DFT results

1. gas-phase dissociative ionization e⁻ + V(OiPr)2 → V(OiPr) + OiPr⁺ (rearranged) + 2 e⁻: r2SCAN-D4//ωB97X-D3(BJ) (remark: not checked against measurements) thermochemical threshold energy at 0 K 10.39 eV
2. gas-phase abstraction pathway from WOF4 + H to WOF3 + HF: PW6B95-D3(BJ)//ωB97X-D3(BJ) (remark: the same calculation in ωB97M-V missed its lab check on transition metals' reaction enthalpies; strong spin-orbit coupling is left out) reaction enthalpy at 298 K -27.0 kJ/mol
3. the reaction SiI(CH3)2* → Si(CH3)2* + I* on Cu(111): optB88-vdW//rev-vdW-DF2 (remark: the same calculation in rev-vdW-DF2 missed its lab check; an adsorbate has partly split) activation barrier from the adsorbed reactant 0.00 eV
4. InGaZnO4 with an amorphous structure, O atom (bonded to 2 Ga and 1 Zn; to 1 In, 2 Ga and 1 Zn without the defect; 2.62 Å from the defect) at an O vacancy (charge 0; the missing O was bonded to 2 Ga and 1 Zn; nearest metals Ga at 2.3 Å, Zn at 2.7 Å, Ga at 3.1 Å, Ga at 3.2 Å and Zn at 3.5 Å): r2SCAN meta-GGA (remark: such values missed their lab check; a learned potential made the glass; includes a lasting rearrangement of the glass) quadrupole coupling C_Q of ¹⁷O 5.24 MHz, field-gradient asymmetry η 0.23
5. electron-attachment-induced PH3 loss from gas-phase AlCl2(PH3) giving AlCl2⁻: PBE0-D3(BJ)//ωB97X-D3(BJ) (remark: not checked against measurements) thermochemical threshold energy at 0 K -1.61 eV
6. α-GeSe, substitutional Ni on the Ge site (NiGe): DD-RSH-CAM distance from the Ni atom to its nearest neighbour, Se (charge 0) 2.42 Å, displacement of the Ni atom from the lattice site (charge 0) 0.35 Å
7. EtOH adsorbed on bare Si(100), with buckled dimers (p(2×2)), molecularly adsorbed at 0.85 per nm²: r2SCAN+rVV10 shortest bond from adsorbate O to surface Si 1.89 Å, largest change in C-O bond length on adsorption 0.056 Å, largest change in O-H bond length on adsorption 0.012 Å
8. TiNiAs in Pnma, no. 62, DFT-r2SCAN optimised structure, b0 < a0 < c0: r2SCAN+SOC ballistic conductance per area (across the (001) plane) 0.329 ×10¹⁵ S/m², ballistic conductance per area (across the (100) plane) 0.417 ×10¹⁵ S/m², ballistic conductance per area (across the (010) plane) 0.295 ×10¹⁵ S/m², ballistic conductance per area (across the (110) plane) 0.327 ×10¹⁵ S/m², ballistic conductance per area (across the (101) plane) 0.394 ×10¹⁵ S/m², ballistic conductance per area (across the (011) plane) 0.297 ×10¹⁵ S/m²